Ga2Al3Sb3As2 (Imm2) was studied in r2SCAN, where its electron effective mass equals 0.11 m₀.
tetragonal ordered SrSi0.5Ge0.5N2 (#82) was studied in TM (remark: doubtful), where its electron effective mass equals 0.49 m₀.
NaIn3P2Se2 (P-4m2) was studied in PBEsol, where its electron effective mass equals 0.09 m₀.
orthorhombic ordered BaS0.2Se0.8 (#71) was studied in LDA (remark: doubtful), where its electron effective mass equals 0.37 m₀.
Within AK13, orthorhombic MgPbAsP (#24) is found to have an electron effective mass of 0.16 m₀.
KCaSb (P4/nmm) was studied in TASK, where its electron effective mass equals 0.85 m₀.
Within r2SCAN, rhombohedral CsAu2RhCl6 (#148) is found to have an electron effective mass of 1.52 m₀.
tetragonal YInOSe2 (#129) was studied in HSE06, where its electron effective mass equals 0.21 m₀.
Within PBEsol, orthorhombic ordered Mg0.25Cd0.25Zn0.5S (#38) is found to have an electron effective mass of 0.17 m₀.
orthorhombic Sr2ZnPAs (#36) was studied in EV93 (remark: doubtful), where its electron effective mass equals 0.24 m₀.
Within LDA, tetragonal GeB2Se4 (#97) is found to have an electron effective mass of 0.20 m₀.
Within MN15-L, Ca2Cd3Se4Te (Cm) is found to have an electron effective mass of 0.34 m₀.